DFT results

Crystal & Symmetry & Functional & Result \\
\hline
Y3Te2Se & P-3m1 & PET-OMat-S (machine-learned potential) & ΔEf -1.5 eV/atom \\
AgCu & I41/amd & BLYP & volume 16 Å³ per atom \\